We ran r2SCAN on Zr2NiSi (Amm2, no. 38) and found that its plasma energy is 3.48 eV, its root mean square (RMS) electron velocity on the Fermi surface is 2.84 ×10⁵ m/s, its ρ·λ is 12.4 ×10⁻¹⁶ Ω m², its min. plasma freq. is 2.88 eV, its ωp,max is 4.02 eV and its resistivity–mean free path product along the best axis is 9.39 ×10⁻¹⁶ Ω m².
When Ba2YCu4O8 (Cmmm, no. 65) is calculated with r2SCAN, the plasma energy is 2.38 eV, the root mean square (RMS) electron velocity on the Fermi surface is 4.43 ×10⁵ m/s, the ρ·λ is 40.0 ×10⁻¹⁶ Ω m², the min. plasma freq. is 0.53 eV, the ωp,max is 3.94 eV and the resistivity–mean free path product along the best axis is 15.1 ×10⁻¹⁶ Ω m².
We ran r2SCAN on Ca4Au9Al13 (P-6m2, no. 187) and found that its plasma energy is 3.91 eV, its root mean square (RMS) electron velocity on the Fermi surface is 5.80 ×10⁵ m/s, its ρ·λ is 20.0 ×10⁻¹⁶ Ω m², its min. plasma freq. is 2.77 eV, its ωp,max is 5.52 eV and its resistivity–mean free path product along the best axis is 10.3 ×10⁻¹⁶ Ω m².
When BaN4 (P-1, no. 2) is calculated with r2SCAN, the plasma energy is 2.62 eV, the root mean square (RMS) electron velocity on the Fermi surface is 3.08 ×10⁵ m/s, the ρ·λ is 24.0 ×10⁻¹⁶ Ω m², the min. plasma freq. is 1.72 eV, the ωp,max is 3.43 eV and the resistivity–mean free path product along the best axis is 15.2 ×10⁻¹⁶ Ω m².